| formula | symmetry | theory | OOH adsorption energy (RPBE) [eV] |
|---|---|---|---|
| RuIr2Te6 | C2/m, #12 | RPBE | 3.67 |